{"formula": "α-germanium", "case": "In–vacancy pair (In_Ge–V_Ge), at the measured lattice, charge 0, spin 1/2, about C2h symmetry, nucleus: Ge with 4 Ge at 2.45 to 2.49 Å, 2.49 Å from the atom with the most spin, mean of 2 alike", "xc": "PBEsol on HSE06 geometries", "remark": "probably depends on the cell's size; sensitive to the k-mesh; rough, as it's sensitive to the k-mesh; the isotropic part lacks core polarization", "isotropic ⁷³Ge hyperfine constant [MHz]": -5.36, "uniaxial part (A∥ − A_iso)/2 of the Ge-73 hyperfine tensor [MHz]": -0.10}
{"formula": "tetragonal germanium(IV) oxide", "case": "Y atom occupying a Ge lattice site (Y_Ge), charge 0, spin 1/2, about Cs symmetry, nucleus: Ge with 6 O at 1.79 to 1.93 Å, 1.93 Å from the atom with the most spin", "xc": "PBEsol on HSE06 geometries", "remark": "the isotropic part lacks core polarization", "isotropic ⁷³Ge hyperfine constant [MHz]": 6.00, "uniaxial part (A∥ − A_iso)/2 of the Ge-73 hyperfine tensor [MHz]": 0.10}